Computed values

When a neutral tin antisite on the germanium site in SnGeTe$_3$ (space group P$\bar{3}$1m) (30-atom cell, from the pure elements) is calculated with optB86b-vdW (remark: doubtful: it includes the strain energy of another functional's geometry), the E$_{form}$ is 0.0 eV.

We ran OFR2 on a neutral hafnium vacancy defect in Al$_4$HfZr$_2$C$_6$ (space group R3m) (52-atom cell) and found that its density of electronic states g(E) within roughly 0.4 eV on either side of the Fermi level is 0.274 states/eV per atom.

When a (100) slab of cobalt phosphoselenide (space group P2$_1$/c) (11.1 Å film) is calculated with r2SCAN+rVV10, the EA is 4.7 eV.

We ran r2SCAN on germanium replacing gallium in Ba$_3$Zn$_4$Ga$_2$ (space group C2/m) (25% Ge) and found that its lattice volume change on a per-atom basis is -0.657 %.

We ran PBEsol+D3(BJ) on a (10$\bar{1}$0) slab of Cs$_3$F$_2$Cl (space group P$\bar{3}$m1) (15.2 Å film) and found that its ionisation energy is 5.0 eV.

When a (001) slab of ScAu$_4$ (space group I4/m) (4.0 Å film) is calculated with HSE03, the density of electronic states g(E) within roughly 0.2 eV on either side of the Fermi level is 0.467 states/eV per atom.

When a (010) slab of Li$_3$SbNi$_2$O$_6$ (space group C2/m) (13.4 Å film) is calculated with HSE06, the surface formation energy is 1.2 J/m².

We ran HLE17 on a 2D slab of PbAt$_2$ (space group R$\bar{3}$m) (1 layer) and found that its ionisation energy is 7.3 eV.

When a (110) slab of Ca$_2$YZn$_3$ (space group P4/mmm) (10.1 Å film) is calculated with SCAN+rVV10, the density of electronic states g(E) within roughly 0.2 eV on either side of the Fermi level is 0.680 states/eV per atom.

When HfTaSnS$_6$ (space group P3m1) is calculated with vdW-DF-cx, the density of electronic states g(E) within roughly 0.4 eV on either side of the Fermi level is 0.229 states/eV per atom.

We ran HSE12s on Nb$_8$CN$_3$ (space group P$\bar{3}$m1) and found that its density of electronic states g(E) within roughly 0.4 eV on either side of the Fermi level is 0.358 states/eV per atom.

When a (100) slab of Ti$_2$TaNi$_2$Al$_5$ (space group P4/mbm) (17.2 Å film) is calculated with HSE06, the E$_{vac}$ − E$_F$ is 4.1 eV.

When a (10$\bar{1}$0) slab of TaFeGe (space group P$\bar{6}$2m) (21.4 Å film) is calculated with r2SCAN (remark: doubtful), the surface formation energy is 1.5 J/m².

We ran AM05 on sodium replacing barium in dibarium germanate (space group I4/mmm) (1 in 10) and found that its net μ$_{spin}$ per cell is 0.997 μB and its max. atomic spin moment m$_s$ is 0.054 μB.

When a (100) film of HfPt2Cu (about 8 Å thick ({110} on the underlying tetragonal axes), with Li for the outermost Cu) is calculated with PBEsol, the E$_{vac}$ − E$_F$ is 4.3 eV.

When a (001) slab of ScNiAl$_2$ (about 13 Å thick, with Sn for the outermost Al) is calculated with HSE06, the calculated bandgap is 0.0 eV.

When the (010) surface of AgAlS2 (space group Pna21) (15.7 Å film) is calculated with mBEEF (remark: doubtful: it includes the strain energy of another functional's geometry), the surface formation energy is 0.5 J/m².

We ran HISS on a (11$\bar{2}$0) slab of RuAgCu$_2$ (about 8 Å thick, with Mg for the outermost Ag) (remark: doubtful) and found that its E$_{vac}$ − E$_F$ is 3.7 eV.

We ran r2SCAN+SOC on a (100) slab of NbWMo$_2$ (space group Immm) (11.1 Å film) and found that its calculated bandgap is 0.0 eV.

We ran r2SCAN on a (100) slab of U$_2$Co$_2$Sn (space group P4/mbm) (3.6 Å film) (remark: doubtful) and found that its magnetic moment per atom is 0.9 μB/atom.

When In$_2$Al$_2$Ga$_2$Te$_5$Se (space group Cm) is calculated with HSE06+D3, the D$_{calc}$ is 4.932 g/cm3, the avg. NN distance r$_{NN}$ is 2.613 angstrom, the a is 18.00 angstrom, the unit-cell parameter b is 4.106 angstrom, the c lattice constant is 10.73 angstrom and the angle β between the conventional lattice vectors a and c is 104.6 °.

We ran AM05 on a neutral yttrium antisite on the aluminum site in MgY$_2$Al (space group P4/mmm) (32-atom cell, from the pure elements) (remark: doubtful: it includes the strain energy of another functional's geometry) and found that its E$_{form}$ is 1.6 eV.

We ran LDA on the (0001) surface of SiGe (space group P-6m2) (19.3 Å film, hydrogen-capped) and found that its calculated bandgap is 0.4 eV. Measurements on Si0.5Ge0.5 (alloy, amorphous) find an optical gap of 1.45 eV (film, hydrogenated a-Si,Ge:H, about 50 at.% Ge, glow discharge, Tauc plot).

When Ni$_8$CrIn$_7$ (space group I4/mmm) (close pair) is calculated with PBEsol (remark: doubtful), the pair binding energy (negative = bound) is 0.087 eV.

When a (100) slab of Rh$_5$Ge$_2$Si (space group Pbam) (5.4 Å film) is calculated with HISS, the density of electronic states g(E) within roughly 0.2 eV on either side of the Fermi level is 0.495 states/eV per atom.

When Co$_3$Si (space group Fm$\bar{3}$m) is calculated with r2SCAN, the density of electronic states g(E) within roughly 0.4 eV on either side of the Fermi level is 0.660 states/eV per atom, the spin polarization P close to the Fermi level is -49.20 % and the max. atomic spin moment m$_s$ is 1.808 μB.

When a neutral Cu vacancy (site 2 of 2) in Au2Cu (space group P-62m) (27-atom cell) is calculated with PBEsol, the density of electronic states g(E) within roughly 0.4 eV on either side of the Fermi level is 0.329 states/eV per atom.

When hafnium replacing zirconium in ZrNi$_2$Si$_2$ (space group I4/mmm) (1 in 5) is calculated with r2SCAN, the substitutional energy is 0.4 eV.

We ran TM on gallium replacing cobalt in Co$_2$AlSi$_2$ (space group P$\bar{3}$m1) (1 in 12) (remark: doubtful: it includes the strain energy of another functional's geometry) and found that its substitutional energy is 2.3 eV.

We ran PBEsol on a (11$\bar{2}$0) slab of Ni$_5$Cu (space group P$\bar{6}$m2) (6.1 Å film) and found that its density of electronic states g(E) within roughly 0.2 eV on either side of the Fermi level is 1.625 states/eV per atom, its spin polarization P close to the Fermi level is -74.48 % and its max. atomic spin moment m$_s$ is 0.768 μB.

When a 2D slab of RhSeI (space group P2$_1$/m) (1 layer) is calculated with SG4 (remark: doubtful: it includes the strain energy of another functional's geometry), the ΔE$_f$ is -0.4 eV atom⁻¹.

We ran HSE06 on cobalt replacing aluminum in CaF2-type platinum dialuminide (1 in 16) and found that its density of electronic states g(E) within roughly 0.4 eV on either side of the Fermi level is 0.343 states/eV per atom, its spin polarization P close to the Fermi level is -1.89 %, its net μ$_{spin}$ per cell is 2.211 μB and its max. atomic spin moment m$_s$ is 2.160 μB.